Simulation summary

## ScGe2SbTe5 [P3m1]
PBEsol0 results
calculated largest eigenvalue gap in the neighborhood of the Fermi level: 1.210 eV
calculated gap between the highest occupied and lowest unoccupied levels: 1.210 eV